DFT results

According to DFT-r2SCAN, BaLi₅ (P6/mmm) has a wavenumber of the lowest-lying optical phonon at the Brillouin zone centre (negative if imaginary) of 69.14 cm-1, an ab-plane electron-phonon resistivity at 300 K of 40.59 μΩ·cm, a phonon contribution to the c-axis resistivity at 300 K of 21.44 μΩ·cm and a conduction-electron mean free path at 300 K of 5.627 nm.